[WC] orthorhombic LaY2TaO7 in Cmcm, no. 63 (remark: doubtful: it includes the strain energy of another functional's geometry): alloy formation enthalpy from the Cmcm parent compounds La3TaO7 and Y3TaO7 = -32.20 meV atom⁻¹